Simulation summary

We ran r2SCAN+rVV10 shifted to the HSE06 gap on TlAtBr2 (#166) and found that its n_⊥c (λ = 589 nm) is 1.92 and its refractive index n in the crystallographic c direction at λ = 589 nm is 2.74. When KGaThBr6 (#163) is calculated with r2SCAN+rVV10 shifted to the HSE06 gap, the n_⊥c (λ = 589 nm) is 1.91 and the refractive index n in the crystallographic c direction at λ = 589 nm is 1.84. When C10H8O4 (P-1) is calculated with r2SCAN+rVV10 shifted to the HSE06 gap, the index of refraction along a at a wavelength of 589 nm is 1.56, the principal refractive index at 589 nm approximately along b* is 1.98 and the n at 589 nm along the indicatrix axis 9° from the crystallographic c axis is 2.47. We ran r2SCAN+U shifted to the HSE06 gap on In2TiF6 (#164) and found that its n_⊥c (λ = 589 nm) is 2.04 and its refractive index n in the crystallographic c direction at λ = 589 nm is 1.95. We ran r2SCAN shifted to the HSE06 gap on PmBiPa2O8 (#47) and found that its index of refraction along a at a wavelength of 589 nm is 2.38, its refractive index for 589 nm light polarised parallel to the b-axis is 2.39 and its refractive index n in the crystallographic c direction at λ = 589 nm is 2.38. We ran r2SCAN shifted to the HSE06 gap on Sr3Ce2HfN6 (#12) and found that its index of refraction at 589 nm for light polarized perpendicular to the ab-plane is 3.21, its refractive index for 589 nm light polarised parallel to the b-axis is 3.50 and its index of refraction along a at a wavelength of 589 nm is 3.54. When CoIn2SnO6 (#146) is calculated with r2SCAN+U shifted to the HSE06 gap, the n_⊥c (λ = 589 nm) is 2.11 and the refractive index n in the crystallographic c direction at λ = 589 nm is 2.05. When MnTi3O8 (P63mc) is calculated with r2SCAN+U shifted to the HSE06 gap, the n_⊥c (λ = 589 nm) is 2.51 and the refractive index n in the crystallographic c direction at λ = 589 nm is 2.41. We ran r2SCAN shifted to the HSE06 gap on TlLa(CO3)2 (#15) and found that its n at 589 nm along the indicatrix axis 22° from the crystallographic c axis is 1.72, its refractive index for 589 nm light polarised parallel to the b-axis is 1.84 and its refractive index at 589 nm in a direction 45° from the a axis is 1.87. We ran r2SCAN+rVV10 shifted to the HSE06 gap on Na2TlAg3Br6 (#12) and found that its refractive index for 589 nm light polarised parallel to the b-axis is 2.14, its refractive index at 589 nm in a direction 34° from the a axis is 2.15 and its n at 589 nm along the indicatrix axis 46° from the crystallographic c axis is 2.18. When C26H32F2S2 (#2) is calculated with r2SCAN+rVV10 shifted to the HSE06 gap, the n at 589 nm along the indicatrix axis 45° from the crystallographic c axis is 1.62, the refractive index at 589 nm for light polarized at 37° to b is 1.89 and the refractive index at 589 nm in a direction 46° from the a axis is 2.34. We ran r2SCAN+U+rVV10 shifted to the HSE06 gap on CrH2P3O10·2H2O (#13) and found that its n at 589 nm along the indicatrix axis 26° from the crystallographic c axis is 1.56, its refractive index at 589 nm in a direction 32° from the a axis is 1.60 and its refractive index for 589 nm light polarised parallel to the b-axis is 1.61. We ran r2SCAN shifted to the HSE06 gap on LiBaYS3 (#63) and found that its index of refraction along a at a wavelength of 589 nm is 2.38, its refractive index for 589 nm light polarised parallel to the b-axis is 2.32 and its refractive index n in the crystallographic c direction at λ = 589 nm is 2.33. When Ag2CoV2S6 (#12) is calculated with r2SCAN shifted to the HSE06 gap, the refractive index n in the crystallographic c direction at λ = 589 nm is 2.67, the refractive index along a* (λ = 589 nm) is 3.20 and the refractive index for 589 nm light polarised parallel to the b-axis is 3.90. We ran r2SCAN shifted to the HSE06 gap on MgNpO4 (#65) and found that its index of refraction along a at a wavelength of 589 nm is 2.26, its refractive index for 589 nm light polarised parallel to the b-axis is 1.94 and its refractive index n in the crystallographic c direction at λ = 589 nm is 2.33. When Al2Te3 (R3) is calculated with r2SCAN+rVV10 shifted to the HSE06 gap, the n_⊥c (λ = 589 nm) is 2.97 and the refractive index n in the crystallographic c direction at λ = 589 nm is 3.27.